DFT results

Formula, Space group, Theory, Result
Mg-Pd-Au compound Mg3Pd4Au, "Pmmm, no. 47", r2SCAN, mean Bader charge (Mg) 1.59 e; mean Bader charge (Pd) -1.03 e; mean Bader charge (Au) -0.63 e
Sc2SbSe, "Pmmn, no. 59", r2SCAN, mean Bader charge (Sc) 1.55 e; mean Bader charge (Sb) -1.63 e; mean Bader charge (Se) -1.48 e
BaSiAs2, "C2/c, no. 15", r²SCAN+rVV10, mean Bader charge (Ba) 1.37 e; mean Bader charge (Si) 1.29 e; mean Bader charge (As) -1.33 e
RbZn4P3 (rubidium zinc phosphide), "P4/mmm, no. 123", r2SCAN, mean Bader charge (Rb) 0.81 e; mean Bader charge (Zn) 0.64 e; mean Bader charge (P) -1.13 e
CoZnTeO6, "P-31c, no. 163", r²SCAN+U, mean Bader charge (Zn) 1.47 e; mean Bader charge (Co) 1.70 e; mean Bader charge (Te) 3.42 e; mean Bader charge (O) -1.10 e
In2Ti3S8 (indium titanium sulfide), "C2/m, no. 12", r2SCAN, mean Bader charge (In) 1.35 e; mean Bader charge (Ti) 1.81 e; mean Bader charge (S) -1.02 e
C7H4Cu2N6, "P2_12_12_1, no. 19", r²SCAN+rVV10, mean Bader charge (Cu) 0.73 e; mean Bader charge (C) 0.41 e; mean Bader charge (N) -0.78 e; mean Bader charge (H) 0.09 e
Ba2MgPt2Sn3, Cm, r2SCAN, mean Bader charge (Ba) 1.22 e; mean Bader charge (Mg) 1.39 e; mean Bader charge (Pt) -1.77 e; mean Bader charge (Sn) -0.10 e
C18H34B2FeN2, "P-1, no. 2", r²SCAN+rVV10, mean Bader charge (N) -1.21 e; mean Bader charge (H) -0.04 e; mean Bader charge (Fe) 0.85 e; mean Bader charge (B) 1.97 e; mean Bader charge (C) -0.06 e
Hf-Ta-Ga compound Hf2TaGa2, "P4/mbm, no. 127", r2SCAN, mean Bader charge (Hf) 1.34 e; mean Bader charge (Ta) 0.09 e; mean Bader charge (Ga) -1.39 e
Mg6Bi3Sb, Cmc21, r²SCAN+rVV10, mean Bader charge (Mg) 1.53 e; mean Bader charge (Bi) -2.31 e; mean Bader charge (Sb) -2.25 e
Cs3Er2I9, P63/mmc, r²SCAN+rVV10, mean Bader charge (Cs) 0.85 e; mean Bader charge (Er) 1.87 e; mean Bader charge (I) -0.70 e
wurtz-stannite CdAg2SiS4, -, r2SCAN, mean Bader charge (Ag) 0.45 e; mean Bader charge (Cd) 0.98 e; mean Bader charge (Si) 2.68 e; mean Bader charge (S) -1.14 e
BaNiPuO6 (barium nickel plutonium oxide), "C2/c, no. 15", r²SCAN+U, mean Bader charge (Ba) 1.70 e; mean Bader charge (Ni) 1.46 e; mean Bader charge (Pu) 2.74 e; mean Bader charge (O) -0.98 e
manganese sulfate, "Pmn2_1, no. 31", r²SCAN+U, mean Bader charge (Mn) 1.64 e; mean Bader charge (S) 4.09 e; mean Bader charge (O) -1.43 e
La-Y-Ni compound LaY2Ni, "Cmcm, no. 63", r2SCAN, mean Bader charge (La) 0.50 e; mean Bader charge (Y) 0.87 e; mean Bader charge (Ni) -2.25 e